Calculated properties

formula, system, functional, remark, mean Mn-N bond length [Å], mean bridged Mn-Mn distance [Å], shortest intermolecular H-H contact [Å], shortest intermolecular C-H contact [Å], shortest intermolecular C-C contact [Å]
solid Mn2(C9H20N3)2(hmds)2 (C9H20N3 has SMILES CCN(CC)C(=[N-])N(CC)CC), "molecular solid, P-1, 2 f.u. per primitive cell", rev-vdW-DF2, "the crystal's bond lengths may be wrong, to judge by measurements", 1.979, 2.634, 2.11, 2.75, 3.61